According to r2SCAN+U, with Pr³⁺ and U = 5 eV, Pr3CBr5 (space group C2/m, No. 12) (U: 5, valence: 3) has a highest filled 4f level in r2SCAN+U of -3.4 eV and a lowest empty 4f level in r2SCAN+U of 2.2 eV.

According to r2SCANh, GdAg7NbV7O8F32 (space group P1, No. 1) (remark: the magnetic order is undecided) has a magnetic moment of 0.16 Bohr magnetons per atom.

According to a hydrogen-like model (on r2SCAN+rVV10's band mass), H at an interstitial site (H_i) in TlDy4In3Se8 (space group R-3m, No. 166) (remark: a hydrogen-like estimate; 4f levels left out) has an acceptor CTL w.r.t. VBM of 0.00 eV and a distance of the deepest charge transition level from the closer band edge of 0.00 eV.

At the HSE06 level, Ba3NbVO7(O2) (space group P1, No. 1) shows a theoretical energy gap of 5.11 eV.